CoPt2Fe (space group I-4m2, no. 119) by DFT-PBEsol -> c-axis Drude plasma frequency 5.274 eV, orientationally averaged ρλ figure of merit 9.136 10⁻¹⁶ Ω m², ρλ figure of merit for basal-plane transport 9.912 10⁻¹⁶ Ω m², ρλ product along [001] 7.899 10⁻¹⁶ Ω m²
Co2PdNi (space group P-6m2, no. 187) by DFT-PBE -> c-axis Drude plasma frequency 5.206 eV, orientationally averaged ρλ figure of merit 6.941 10⁻¹⁶ Ω m², ρλ figure of merit for basal-plane transport 5.928 10⁻¹⁶ Ω m², ρλ product along [001] 10.55 10⁻¹⁶ Ω m²
TiCoNiAl (space group P4mm, no. 99) by DFT-PBE -> c-axis Drude plasma frequency 3.688 eV, orientationally averaged ρλ figure of merit 11.43 10⁻¹⁶ Ω m², ρλ figure of merit for basal-plane transport 11.40 10⁻¹⁶ Ω m², ρλ product along [001] 11.49 10⁻¹⁶ Ω m²
PdCo (space group P3m1, no. 156) by DFT-PBE -> c-axis Drude plasma frequency 4.704 eV, orientationally averaged ρλ figure of merit 7.746 10⁻¹⁶ Ω m², ρλ figure of merit for basal-plane transport 6.338 10⁻¹⁶ Ω m², ρλ product along [001] 13.94 10⁻¹⁶ Ω m²
PtPdNi2 (space group I4/mmm, no. 139), in the CoPdNi2 lattice by DFT-PBE -> c-axis Drude plasma frequency 5.812 eV, orientationally averaged ρλ figure of merit 5.370 10⁻¹⁶ Ω m², ρλ figure of merit for basal-plane transport 4.971 10⁻¹⁶ Ω m², ρλ product along [001] 6.398 10⁻¹⁶ Ω m²
RhCo (space group P-6m2) by DFT-PBE -> c-axis Drude plasma frequency 5.565 eV, orientationally averaged ρλ figure of merit 5.944 10⁻¹⁶ Ω m², ρλ figure of merit for basal-plane transport 6.028 10⁻¹⁶ Ω m², polycrystalline Poisson's ratio ν (Hill average) 0.280, longitudinal sound velocity v_l (polycrystalline) 5.912 km/s, speed of sound (shear waves, polycrystal) 3.268 km/s
NbCo2Mo (space group P4mm, no. 99), in the NbW2Mo lattice by DFT-PBEsol -> c-axis Drude plasma frequency 3.144 eV, orientationally averaged ρλ figure of merit 11.45 10⁻¹⁶ Ω m², ρλ figure of merit for basal-plane transport 9.710 10⁻¹⁶ Ω m², ρλ product along [001] 17.81 10⁻¹⁶ Ω m²
CoNiAl (space group P3m1, no. 156) by DFT-PBE -> c-axis Drude plasma frequency 4.406 eV, orientationally averaged ρλ figure of merit 9.647 10⁻¹⁶ Ω m², ρλ figure of merit for basal-plane transport 8.658 10⁻¹⁶ Ω m², ρλ product along [001] 12.51 10⁻¹⁶ Ω m²